Calculated properties

| Crystal | Case | Method | Remark | Stable charge from the valence band maximum to the conduction band minimum of Si0.75Ge0.25 [e] |
|---|---|---|---|---|
| a Si dangling bond (backed by two Si and one Ge) with added F near the interface of HfO2/SiO2 on Si0.75Ge0.25(001) strained to Si | 0.5 Å into the Si0.75Ge0.25 from interface 1, the upper (001) face of Si0.75Ge0.25 against SiO2 | r²SCAN | one site in one model; shallow levels aren't counted; a lower structure may be missing | 0.00 |